Calculated properties

Crystal	Symmetry	Case	Functional	Remark	Result
BaZrO3	R-3c	(10-10) surface, 6.8 Å film	PBEsol	-	valence band maximum below the vacuum level 5.64 eV
YbHgSn	P63mc	(11-20) surface, 4.8 Å film	PBEsol	doubtful: the cells may differ in a second way, such as a distortion that only some of them made, so their differences needn't come from the stated change	electron work function 4.09 eV
Sc$_3$In$_2$Al$_3$N$_8$	P3m1, #156	neutral indium vacancy (V$_{In}$) (site 2 of 2), 48 atoms per supercell, pure elements as reference	MACE-MPA-0 (machine-learned potential)	-	E$_{form}$ 4.87 eV
Y$_2$Pt$_4$Ga$_3$Si	P$\bar{4}$m2, #115	lead-for-silicon substitution (Pb$_{Si}$), substituted fraction x = 1/4	HSE06	-	energy of substitution 1.76 eV
PdCuO$_2$	R$\bar{3}$m, #166	-	r2SCAN	-	mean atomic volume 11.1 Å3/atom
MnAu$_3$	I4/mmm, #139	(100)-oriented surface, film thickness 6.0 Å	HSE06	doubtful	spin polarisation in the vicinity of the Fermi level -5.48 %
HfZr2TaN4	P3m1	neutral Zr vacancy (site 2 of 2), 32-atom cell	mBEEF	-	density of electronic states g(E) within roughly 0.4 eV on either side of the Fermi level 0.324 states/eV per atom
HgMgTe$_2$	R3m, #160	(11$\bar{2}$0)-oriented surface, film thickness 9.2 Å	HSE06@PBE	-	conduction band minimum below the vacuum level 3.81 eV